crystal	space group	functional	remark	energy of mixing from Mo4ReS9Te and W4ReS9Te in the Cm structure [meV/atom]
Mo3WReS9Te	Cm	MACE-MPA-0 (machine-learned potential)	doubtful: it includes the strain energy of another functional's geometry	-1.837